{"formula": "Y2AsSe", "sg": "P4/mmm, tetragonal", "xc": "RPA on RPBE's orbitals, for r²SCAN's lowest face", "surface energy by the RPA [J/m²]": 0.84}
{"formula": "Ta7Mo5 intermetallic", "sg": "Cmmm, orthorhombic", "xc": "DFT-r2SCAN", "adsorption energy of H by r2SCAN [eV]": -1.126}
{"formula": "Ru16Si15Te", "sg": "Fm-3m", "xc": "DFT-r2SCAN", "net moment [μB/atom]": 0.00}
{"formula": "yttrium tin carbide Y4Sn2C", "sg": "I4/mmm, tetragonal", "xc": "DFT-r2SCAN", "volume [Å³/atom]": 26.1}
{"formula": "lanthanum platinum silicide LaPt2Si2", "sg": "I4/mmm, tetragonal", "xc": "DFT-r2SCAN", "shear modulus [GPa]": 42, "Young's modulus [GPa]": 114}
{"formula": "zirconium niobium nitride Zr7NbN8", "sg": "Fm-3m, cubic", "xc": "DFT-r2SCAN", "net moment [μB/atom]": 0.00}
{"formula": "scandium silicide Sc5Si4", "sg": "Pnma, orthorhombic", "case": "(301) slab", "xc": "DFT-PBEsol", "work function [eV]": 3.63}
{"formula": "K4HfO4", "sg": "P-1", "xc": "DFT-r2SCAN", "bulk modulus [GPa]": 38}
{"formula": "Ta3Mo intermetallic", "sg": "Immm, orthorhombic", "case": "(110) slab", "xc": "DFT-r2SCAN", "surface energy [J/m2]": 3.04}
{"formula": "ScTeSe", "sg": "Cmcm, orthorhombic", "xc": "r²SCAN+rVV10", "density [g/cm³]": 5.26, "energy above competing phases [meV/atom]": 68, "cohesive energy [eV/atom]": 4.57, "states at Fermi level [per eV per atom]": 0.20}
{"formula": "Pd6Ag2S", "sg": "Fm-3m", "case": "(111) surface", "xc": "DFT-r2SCAN", "surface energy [J/m2]": 1.22}
{"formula": "AgSi2P3", "sg": "Cc", "case": "(13-3) surface", "xc": "band alignment (HSE06, as a correction to r²SCAN+rVV10)", "margin for making hydrogen at pH 7 by HSE06 [eV]": -0.56, "margin for making oxygen at pH 7 by HSE06 [eV]": 0.20, "limiting margin for splitting neutral water by HSE06 at the most stable face [eV]": -0.56}
{"formula": "Fe(SeO3)F", "sg": "P21/c, monoclinic", "xc": "r²SCAN+U", "bulk modulus [GPa]": 71}
{"formula": "(NH3OH)2C4O4N10·H2O", "sg": "P-1, triclinic", "xc": "DFT-HSE06", "computed least direct gap [eV]": 2.60}
{"formula": "cesium iron oxide Cs4Fe2O5", "sg": "C2/c, monoclinic", "xc": "r²SCAN+U", "shear modulus [GPa]": 14, "Young's modulus [GPa]": 36}
{"formula": "ruthenium silicide Ru3Si", "sg": "P4/mmm, tetragonal", "xc": "DFT-r2SCAN", "density [g/cm³]": 10.59, "energy above competing phases [meV/atom]": 77, "cohesive energy [eV/atom]": 6.13, "states at Fermi level [per eV per atom]": 0.61}